An O atom (bonded to 1 In, 1 Ga and 1 Zn at 1.82 to 2.05 Å) in amorphous mixed oxide of indium, gallium and zinc in the atomic proportions 3:2:1 (defect-free, melt-quenched sample 6) was studied in LAK on r2SCAN geometries (remark: such values missed their lab check; a learned potential made the glass), where its NQCC C_Q for ¹⁷O equals 2.96 MHz. Within HSE06 on r2SCAN geometries, an O atom (bonded to 3 Ga and 1 Zn; 2.62 Å from the defect) at interstitial H (charge -1; as H on metal; nearest metals Ga at 1.6 Å, Ga at 2.5 Å, Ga at 2.9 Å, Ga at 3.0 Å and Ga at 3.2 Å) in amorphous Ga-Zn oxide (Ga:Zn = 2:1) (remark: such values missed their lab check; a learned potential made the glass; usually not the lowest form at this charge) is found to have a NQCC C_Q for ¹⁷O of 2.16 MHz. An O atom (bonded to 4 Ga; to 3 Ga without the defect; 3.85 Å from the defect) at an O vacancy (charge +2; the missing O was bonded to 2 Ga and 1 Zn; nearest metals Ga at 1.6 Å, Ga at 2.4 Å, Zn at 2.8 Å, Ga at 3.4 Å and Ga at 3.6 Å) in a-Ga-Zn-O (cation ratio Ga:Zn = 5:1) was studied in HSE06 on r2SCAN geometries (remark: such values missed their lab check; a learned potential made the glass), where its NQCC C_Q for ¹⁷O equals 2.25 MHz. Within HSE06 on r2SCAN geometries, an O atom (bonded to 4 Ga; 3.87 Å from the defect) at an O vacancy (charge +2; the missing O was bonded to 3 Ga; nearest metals Ga at 1.9 Å, Ga at 2.2 Å, Ga at 2.6 Å, In at 2.8 Å and Ga at 3.1 Å) in amorphous In-Ga oxide (In:Ga = 1:2) (remark: such values missed their lab check; a learned potential made the glass; includes a lasting rearrangement of the glass; the sign means little, as η is near 1) is found to have a NQCC C_Q for ¹⁷O of 2.80 MHz. An O atom (bonded to 4 In; 2.93 Å from the defect) at interstitial H (charge +1; as a hydroxyl; nearest metals In at 2.6 Å, Ga at 2.6 Å, In at 2.7 Å, In at 2.8 Å and In at 3.5 Å) in amorphous In-Ga oxide (In:Ga = 2:1) was studied in LAK on r2SCAN geometries (remark: such values missed their lab check; a learned potential made the glass), where its NQCC C_Q for ¹⁷O equals -1.83 MHz. Within LAK on r2SCAN geometries, an O atom (bonded to 3 Ga at 1.86 to 2.05 Å) in amorphous In-Ga-Zn oxide (In:Ga:Zn = 1:4:1) (defect-free, quenched sample 8) (remark: such values missed their lab check; a learned potential made the glass) is found to have a NQCC C_Q for ¹⁷O of 4.85 MHz. Within DFT-r2SCAN, an O atom (bonded to 2 In, 1 Ga and 1 Zn; 2.79 Å from the defect) at an O vacancy holding one H (charge -1; as H on metal; the missing O was bonded to 2 In and 1 Ga; nearest metals Zn at 1.6 Å, Ga at 1.7 Å, In at 2.3 Å, In at 2.5 Å and In at 3.7 Å) in amorphous In-Ga-Zn oxide (In:Ga:Zn = 1:2:1) (remark: such values missed their lab check; a learned potential made the glass; metals trap two of the electrons, and in HSE06 such forms are almost never as stable as charge +1) is found to have a NQCC C_Q for ¹⁷O of -4.28 MHz and an electric field gradient asymmetry parameter of 0.84. An O atom (bonded to 1 In and 2 Ga; 3.81 Å from the defect) at interstitial H (charge +1; as a hydroxyl; nearest metals Ga at 2.3 Å, Zn at 2.5 Å, In at 2.6 Å, Ga at 3.0 Å and In at 3.2 Å) in amorphous mixed oxide of indium, gallium and zinc in the atomic proportions 2:3:1 was studied in LAK on r2SCAN geometries (remark: such values missed their lab check; a learned potential made the glass), where its NQCC C_Q for ¹⁷O equals 5.17 MHz. An O atom (bonded to 3 In and 1 Zn; 3.45 Å from the defect) at an O vacancy (charge +2; the missing O was bonded to 4 In and 1 Zn; nearest metals Zn at 2.3 Å, In at 2.4 Å, In at 2.4 Å, In at 2.5 Å and In at 2.8 Å) in a-In-Zn-O (cation ratio In:Zn = 2:1) was studied in HSE06 on r2SCAN geometries (remark: such values missed their lab check; a learned potential made the glass; includes a lasting rearrangement of the glass), where its NQCC C_Q for ¹⁷O equals 5.67 MHz. An O atom (bonded to 4 In; 3.88 Å from the defect) at interstitial H (charge +1; as a hydroxyl; nearest metals Zn at 2.5 Å, In at 2.6 Å, In at 2.6 Å, In at 3.0 Å and Zn at 3.2 Å) in a-In-Zn-O (cation ratio In:Zn = 5:1) was studied in LAK on r2SCAN geometries (remark: such values missed their lab check; a learned potential made the glass), where its NQCC C_Q for ¹⁷O equals 3.11 MHz. Within HSE06 on r2SCAN geometries, an O atom (bonded to 2 Ga and 2 Zn; 3.80 Å from the defect) at an O vacancy (charge +2; the missing O was bonded to 1 Ga and 2 Zn; nearest metals Zn at 1.9 Å, Ga at 2.4 Å, Zn at 2.4 Å, Ga at 2.7 Å and Zn at 2.8 Å) in a-Ga-Zn-O (cation ratio Ga:Zn = 1:1) (remark: such values missed their lab check; a learned potential made the glass) is found to have a NQCC C_Q for ¹⁷O of -1.80 MHz. Within LAK on r2SCAN geometries, an O atom (bonded to 3 In at 2.01 to 2.22 Å) in amorphous In-Ga oxide (In:Ga = 1:1) (defect-free, quenched sample 7) (remark: such values missed their lab check; a learned potential made the glass) is found to have a NQCC C_Q for ¹⁷O of 3.79 MHz.